Calculated properties

Crystal & Symmetry & experiment & Method & Remark & Result \\
\hline
La-Ru-Zn compound LaRuZn & P-62m, No. 189 & - & r2SCAN & - & colour CIELAB (L*) 84; colour CIELAB (a*) 1; colour CIELAB (b*) 4; colour CIELAB (C*) 5 \\
Pd5Pt5Au2 & P-1 & - & r2SCAN & - & electrons per atom (filled shells, Pd 4d) 9.3; band centre from the Fermi level (filled shells, Pd 4d) -2.58 eV; electrons per atom (filled shells, Pt 5d) 9.0; band centre from the Fermi level (filled shells, Pt 5d) -2.92 eV; electrons per atom (filled shells, Au 5d) 9.7; band centre from the Fermi level (filled shells, Au 5d) -4.27 eV \\
Sc5O5N & C2/m & - & r2SCAN & - & mean Bader basin volume (Sc) 8.9 Å³; mean Bader basin volume (O) 13.9 Å³; mean Bader basin volume (N) 13.7 Å³ \\
Ca2H3Cl & P-3m1 & - & r2SCAN & - & nearest neighbours (Ca–H) 2.23 Å; nearest neighbours (H–H) 2.44 Å; nearest neighbours (Ca–Cl) 2.99 Å \\
Ag3(CO3)2 & P-1, No. 2 & - & r2SCAN+rVV10 & - & formation energy -0.9 eV/atom \\
Li2ZnGeSe4 & Pc & density 4.193 g/cm³ (monoclinic, calculated from X-ray cell) & r2SCAN & - & shear modulus 17.8 GPa; Young's modulus 46.1 GPa; Poisson ratio 0.29; density 4.14 g/cm³; hydrostatic bulk modulus 37.2 GPa; universal anisotropy index 0.24 \\
Ni-Au-In compound Ni2AuIn4 & R-3m, No. 166 & - & r2SCAN & metallic, and in good metals electrons carry most of the heat & bulk over shear modulus 3.31; longitudinal sound speed 3.73 km/s; transverse sound speed 1.73 km/s; mean sound speed 1.95 km/s; Debye temperature 215 K; minimum lattice thermal conductivity 0.55 W/(m K) \\
potassium sodium chromium oxide K2NaCrO4 & I-4, No. 82 & - & r2SCAN+U & - & energy above hull 25 meV/atom; density 2.76 g/cm³ \\
Sr-Ag-Sn compound SrAg3Sn & Cm, No. 8 & - & r2SCAN & - & states at Fermi level with spin-orbit coupling 0.36 per eV per atom \\
calcium cerium nitride CaCeN2 & R-3m, No. 166 & - & r2SCAN & - & bulk modulus 132 GPa \\
cobalt rhodium sulfide Co2RhS4 & C2/m, No. 12 & - & r2SCAN & - & formation energy -0.5 eV/atom \\
sodium ruthenium hydride Na4RuH6 & R-3c, No. 167 & - & r2SCAN & - & mean Bader basin volume (Na) 10.1 Å³; mean Bader basin volume (Ru) 18.4 Å³; mean Bader basin volume (H) 12.4 Å³ \\
MoCrSi4 & P4/mmm & - & r2SCAN & - & electrons per atom (filled shells, Mo 4d) 5.7; band centre from the Fermi level (filled shells, Mo 4d) -3.18 eV; electrons per atom (filled shells, Cr 3d) 5.6; band centre from the Fermi level (filled shells, Cr 3d) -2.25 eV; electrons per atom (filled shells, Si 3p) 2.7; band centre from the Fermi level (filled shells, Si 3p) -5.02 eV \\
PaI2Br & Imm2, No. 44 & - & r2SCAN+rVV10 & - & electron mass (along a) 0.76 m_e; electron mass (along c) 7.1 m_e; electron mass (along b) 10 m_e \\
C36H34CoN2O6 & P-1, No. 2 & - & r2SCAN+rVV10 & - & electron mass (at 22° from [110]) 1.3 m_e; electron mass (at 12° from [1−10]) 3.2 m_e; electron mass (normal to the ab plane) 37 m_e \\
CrCo3Ni2 & C2/m & - & r2SCAN & - & states at the Fermi level per eV per atom of its element (Cr 3d) 0.59; states at the Fermi level per eV per atom of its element (Co 3d) 0.80; states at the Fermi level per eV per atom of its element (Ni 3d) 0.45 \\